Computed values

compound & space group & system & theory & remark & result \\
\hline
InGaZnO4 in the amorphous state & - & O atom (neighbours Zn at 1.88 Å (which has 4 O), Ga at 1.89 Å (5 O), Ga at 1.96 Å (5 O); 2.8 Å from the defect) at interstitial H (charge -1; as H on metal; nearest metals Zn at 1.6 Å, In at 1.9 Å, Zn at 2.5 Å, Ga at 3.5 Å and Ga at 3.5 Å) & r2SCAN & not checked against measurements; a learned potential made the glass; usually not the lowest form at this charge; without the cell's charged background, about 0.2 eV higher per unit of positive charge; with the core hole its sign may differ & initial-state O 1s core-level binding energy shift relative to the O average in the defect-free film -0.61 eV; O 1s binding energy shift in the initial-state approximation, relative to the same atom without the defect -0.83 eV \\
amorphous SiBCN with 8% H (modelled as Si28B24N54C8H10) & - & reaction Si-C + CH3OH → Si-OCH3 + H-C of one molecule with one Si-C bond, at one 1.81 Å bond picked as typical, with the attacked Si bonded to 2 N and 2 C, and the leaving C to 2 B and 2 Si at angles of 81°, 104° and 132° to the bond & PBE0-D3(BJ) on r2SCAN+rVV10 geometries & barely checked against measurements; the glass is a bond-switching model; other bonds change too; this glass's gap and easiest reactions may be those of defects; probably about 0.2 eV too low, to judge by coupled cluster on molecules; the attacked bond doesn't fully break & TS energy (relative to the isolated molecule and bare glass) 1.97 eV; Ea (from the molecule's lowest state next to the bond) 2.78 eV \\
amorphous In-Ga-Zn oxide (In:Ga:Zn = 3:1:1) & - & O atom (of a hydroxyl; neighbours Ga at 1.99 Å (which has 6 O), In at 2.21 Å (5 O), In at 2.51 Å (6 O); H at 0.982 Å; 0.98 Å from the defect) at interstitial H (charge +1; as a hydroxyl; nearest metals Ga at 2.4 Å, In at 2.6 Å, In at 2.7 Å, Zn at 2.8 Å and In at 3.0 Å), 1 eV broadening, energy scale calibrated to ZnO's measured peak & r2SCAN with half a core hole & such values missed their lab check; a learned potential made the glass & onset energy of the oxygen K-edge NEXAFS spectrum at the 0.25 Mb level 533.12 eV; normalized first moment of the O K-edge XAS spectrum over 528–548 eV 540.12 eV; E_peak (O K-edge XAS, peak 1 of 2) 537.1 eV; O K-edge absorption peak energy (2nd of 2 peaks) 540.3 eV \\
1H-MoS2 monolayer (free-standing) with two nearest-possible S vacancies on opposite faces, plus one Ar atom & - & - & transition-state theory on RPBE-D3(0) on r2SCAN+rVV10 geometries & not checked against measurements; bonds of the sheet break open; new bonds form within the sheet; rough, by a factor of ten or more; no tunnelling & log10 of the crossing frequency in s⁻¹ through a single pore from the gas at 1 bar, 25 °C -108.9; log10 of the crossing frequency in s⁻¹ through a single pore from the gas at 1 bar, 400 °C -45.0 \\
clean (10-10) surface of GaN & - & surface Ga atom (bonded to 3 N, and to Cl of the adsorbate; 0.1 Å above the adsorbate-free surface's top heavy atom) beside reacted Cl2 (split into Cl (on N) and Cl (on Ga)), adsorbate coverage of 1.01 per nm² & HSE06 ΔSCF on r2SCAN+rVV10 geometries & its lab check passed, but had no case like this; its calibration, in a metal, may not carry over; other products may be lower & binding energy Eb of the gallium 2p3/2 level with respect to the vacuum level of the surface without adsorbates (calibrated to one measured line) 1122.31 eV \\
product complex of the gas-phase protolysis Rh(EtCp)(CO)2 + HCl → RhCl(CO)2 + EtCpH & - & singlet; EtCpH: 1-ethylcyclopentadiene & PW6B95-D3(BJ)//ωB97X-D3(BJ) & not checked against measurements & enthalpy minus the summed enthalpies of the isolated reactants, all at 298 K -18.7 kJ mol⁻¹ \\
In3AlAs4 & P-43m & K dopant on an Al site, ordered phase of the alloy, optimal growth conditions for incorporation, chemical potentials of -1.23 eV (K) and -1.1 eV (Al) relative to their elemental references & r2SCAN+rVV10 with HSE06 band edges & not converged with the cell's size; not checked against measurements & defect formation energy ΔHD,q (q = +2, EF = EV) 3.35 eV; defect formation energy ΔHD,q (q = +1, EF = EV) 2.97 eV; defect formation energy ΔHD,q (q = 0, EF = EV) 3.08 eV; defect formation energy ΔHD,q (q = -2, EF = EV) 4.20 eV \\
clean aluminum (111) surface & - & ordered monolayer of the phosphonic acid C4H11O3P (R-PO(OH)2 → RPO3H* + ½ H2, R = butyl), 3.63 molecules/nm², 1 per cell & optB88-vdW on rev-vdW-DF2 geometries & not checked against measurements; noisy by about 0.05 eV & Φ_bare 4.23 eV \\
Ni at the Cu(111)/Ti(0001) coincidence interface & - & solute at the most open Cu position (substitutional), 0.66 nm² per solute, 4:3 matched surface cells, 30° in-plane twist, -0.6% and -0.6% strain on Ti & r2SCAN & not checked against measurements; an idealized interface, with no sites tried inside the Ti & solute segregation energy, referenced to a substitutional site in bulk Cu (negative values favour segregation) -0.31 eV \\
isolated Sn adatom at the B-type step (triangular microfacet) on Ti(0001) & - & - & PBEsol & the adatom is metastable, as it's lower once it enters or rearranges the surface & distance to the nearest Ti atom at the step's foot 2.72 Å; Hirshfeld local magnetic moment magnitude at the bottom of the step 0.00 μB \\
2H-stacked MoTe2 (P63/mmc) in which zirconium substitutes for 4.17% of the molybdenum atoms (impurity density 5.4×10²⁰ cm⁻³) & - & bulk layered crystal, periodic neutral dopants, undoped r2SCAN+rVV10 lattice, site symmetry mm2, no SOC & LAK on r2SCAN+rVV10 geometries & not checked against measurements; another form is close in energy, and other methods may prefer it; the valence band edge is ill-defined & calculated average energy above Ev of the dopant-induced gap band in the majority-spin channel 0.80 eV; calculated bottom of the majority-spin impurity band in the band gap, measured from the valence band maximum 0.62 eV; calculated top of the majority-spin in-gap impurity band relative to the VBM 0.89 eV; degree of filling of the spin-majority impurity band in the forbidden gap 0.0 %; Zr character of the majority-spin in-gap impurity band 1 %; in-gap IB weight on the NN atoms of Zr (majority spin, ↑) 6 % \\
amorphous Si3N4 with 4.3 NH2 and 4.3 NH per nm² & - & etch step (*N)2SiF2 + HF(g) + HF(g) → (*N)SiF3 + *NH + HF(g) (HF breaking the Si-N back bond, with a second HF as the proton's relay; once the site has reacted with 1 HF; the site also has a dative bond to *NH), at the Si that starts bonded to F at 1.64, F at 1.68, N at 1.86, N at 1.96 and N at 1.96 Å, whose 1.86 Å bond breaks, 1.16 nm² cell & r2SCAN+rVV10 & one patch of a glass that a learned potential made; one site of one small amorphous model; the surface is metastable, as it has a lower form & slab HOMO energy vs. vacuum before the reaction step -5.22 eV; position of the slab's lowest empty level prior to reaction, with the vacuum level set to zero -1.50 eV \\
adsorbate-free (-111) face of monoclinic-phase HfO2 & - & band of the antisymmetric deformation of CH3 bonded to Si (6 modes per cell) at the reacting site after the step SiMe3Cl → SiMe3* + Cl*, A_cell = 1.3 nm² & r2SCAN+rVV10 & such values missed their lab check in r2SCAN+rVV10; the product may have lower forms & lowest harmonic frequency in the band 1432 1/cm; upper end of the band's harmonic frequency range 1463 1/cm \\
clean, distorted cubic TaN(100) surface & - & surface Ta atom (bonded to 5 N, and to C of the adsorbate; 0.5 Å below the adsorbate-free surface's top heavy atom; one of 2 alike) beside intact adsorbed C2H4, adsorbate coverage of 0.65 per nm² & r2SCAN+rVV10 & the thin slab distorts; the surface is metastable, as it has a lower form & length of the shortest tantalum–nitrogen bond 2.19 Å; maximum Ta–N bond length 2.41 Å; tantalum–carbon bond distance to the adsorbate 2.21 Å \\
theta-Al2O3 & C2/m & vacancy of Al next to a vacancy of O, charge -2, spin 1/2, on the Al site with 4 O at a mean 1.77 Å and the O site with 3 Al at a mean 1.83 Å, about Cs symmetry, nucleus: Al with 6 O at 1.81 to 2.08 Å, part of the defect, 7.56 Å from the atom with the most spin & r2SCAN on HSE06 geometries & the isotropic part lacks core polarization & ²⁷Al isotropic hyperfine coupling constant 0.44 MHz; ²⁷Al anisotropic hyperfine constant b (A∥ = a + 2b) 0.05 MHz \\
a-Ga-Zn-O (cation ratio Ga:Zn = 1:2) & - & Zn atom (bonded to 4 O; 3.69 Å from the defect) at interstitial H (charge -1; as H on metal; nearest metals Ga at 1.5 Å, Ga at 2.6 Å, Zn at 2.9 Å, Zn at 3.0 Å and Ga at 3.1 Å) & r2SCAN & such values missed their lab check; a learned potential made the glass; usually not the lowest form at this charge; includes a lasting rearrangement of the glass; the sign means little, as η is near 1 & ⁶⁷Zn quadrupole coupling constant (C_Q) -16.7 MHz; asymmetry parameter η of the electric field gradient tensor 0.97 \\